Calculated properties

HSE gives the (010) facet of SnCdTlKTe<sub>4</sub> (I222) (16.8 Å film) a mean NN distance of 2.976 angstrom, a z<sub>max</sub> − z<sub>min</sub> of the slab's atomic positions of 15.99 angstrom and a minimum interatomic distance of 2.746 angstrom.
r²SCAN predicts that the (10-10) facet of Mo<sub>2</sub>W<sub>3</sub>Nb<sub>4</sub> (P-3m1) (15.6 Å film) has a mean NN distance of 2.685 angstrom, a z<sub>max</sub> − z<sub>min</sub> of the slab's atomic positions of 14.18 angstrom and a minimum interatomic distance of 2.514 angstrom.
GGA-PBEsol gives the (001) surface of FeB4 (Pnnm) (7.5 Å film) a mean NN distance of 1.732 angstrom, a z<sub>max</sub> − z<sub>min</sub> of the slab's atomic positions of 5.782 angstrom and a minimum interatomic distance of 1.635 angstrom.
r²SCAN predicts that the (11-20) surface of MoRhCo2 (P3m1) (6.6 Å film) has a mean NN distance of 2.460 angstrom, a z<sub>max</sub> − z<sub>min</sub> of the slab's atomic positions of 5.329 angstrom and a minimum interatomic distance of 2.332 angstrom.
HSE gives the (010) facet of strontium peroxide (SrO<sub>2</sub>) (Immm) (10.9 Å film) a mean NN distance of 1.811 angstrom, a z<sub>max</sub> − z<sub>min</sub> of the slab's atomic positions of 10.05 angstrom and a minimum interatomic distance of 1.469 angstrom.
r²SCAN predicts that the (110) facet of Cu<sub>3</sub>Ag<sub>2</sub>F<sub>8</sub> (C2/m) (5.1 Å film) has a mean NN distance of 1.938 angstrom, a z<sub>max</sub> − z<sub>min</sub> of the slab's atomic positions of 3.126 angstrom and a minimum interatomic distance of 1.848 angstrom.
r²SCAN gives the (100) facet of La<sub>2</sub>NBi (P4/nmm) (4.8 Å film) a mean NN distance of 2.481 angstrom, a z<sub>max</sub> − z<sub>min</sub> of the slab's atomic positions of 2.652 angstrom and a minimum interatomic distance of 2.224 angstrom.
GGA-PBEsol predicts that the (100) facet of stannite-type HgCu<sub>2</sub>SiTe<sub>4</sub> (12.2 Å film) has a mean NN distance of 2.606 angstrom, a z<sub>max</sub> − z<sub>min</sub> of the slab's atomic positions of 12.25 angstrom and a minimum interatomic distance of 2.487 angstrom.